Calculated properties

Sr2AuCuP2 (space group P-6m2) / DFT (LDA) (remark: doubtful: it includes the strain energy of another functional's geometry) / formation enthalpy: -0.90 eV per atom
TaMnPd6 (space group P4/mmm), at 10 GPa / HSE12 / magnetization M: 0.59 μB/atom
tetragonal CO$_2$ (space group P4$_2$/mnm), at a pressure of 2 GPa / DSH (remark: doubtful: the result may have an error that comes from the set-up or the analysis) / optical absorption threshold at 10 per micron: 12.63 eV / reflectance R at λ = 589 nm: 3.613 % / index of refraction at 589 nm: 1.469 / index of refraction at 193 nm: 1.535; vs experiment: CO2 (solid, Pa-3) at ambient pressure: refractive index = 1.41 (at 589 nm)
rhombohedral potassium scandium niobium oxide KSc$_2$NbO$_6$ (space group R3) / DFT-r2SCAN / V/N: 12.9 Å3/atom
tetragonal Sn$_8$S$_3$Se$_4$Te (space group P4/mmm) / SCAN+rVV10 / V/N: 26.5 Å3/atom
In7P3As3Sb (space group Imm2), +1.12% shear strain between [100] and [001] / DFT-PBEsol / calculated bandgap energy: 0.00 eV
triclinic Sb$_6$SeS$_5$ (space group P1), at a pressure of 2 GPa / r2SCAN+D3(BJ) / V/N: 25.4 Å3/atom
tetragonal intermetallic La$_5$Cu$_4$Al (space group P4/mmm) / DFT-PBEsol / K$_0$: 58 GPa
triclinic C$_4$H$_5$BrAtN$_3$ (space group P-1) / HSE06+D3 / calculated smallest direct gap: 2.740 eV
orthorhombic intermetallic CrCo$_4$Ga$_3$ (space group Pmmm) / MACE-MPA-0 (machine-learned potential) / V/N: 12.0 Å3/atom
Au3AgBi2In2 (space group Fmmm) / DFT-r2SCAN (remark: doubtful: it includes the strain energy of another functional's geometry) / total-energy difference E − E(ordered Pmmm): -23.45 meV/atom
C49 TiSi$_2$ / r2SCAN+rVV10 / calculated bandgap energy: 0.00 eV; vs experiment: band gap = 0 eV (C49, metallic, no gap)
SrLa2Nb2O9 (space group I4/mmm) / MACE-MPA-0 (machine-learned potential) (remark: without LO-TO splitting) / highest phonon wavenumber at q = 0 (without LO–TO splitting): 782 cm-1
CdZn5SSe5 (space group P3m1), -0.8% uniaxial strain along [11-20] / DFT-HSE06 / unit-cell edge length a: 4.044 Å / lattice constant c: 19.94 Å / ρ: 5.120 g/cm^3 / avg. NN distance r$_{NN}$: 2.451 Å / shortest bond length from Se to its first coordination sphere: 2.468 Å / longest center-to-vertex distance in the Se coordination polyhedron: 2.652 Å
orthorhombic Ga$_2$AlP$_2$As (space group Pmm2) / PET-MAD-S 1.6 (machine-learned potential) / θ$_D$ from elastic constants: 403.8 K
Cu4ZnCdSn2S8 (space group C2), +2% biaxial strain in the (001) plane / PET-OMat-S (machine-learned potential) / E$_{strain}$: 5.797 meV/atom / average in-plane stress (tensile positive): 2.208 GPa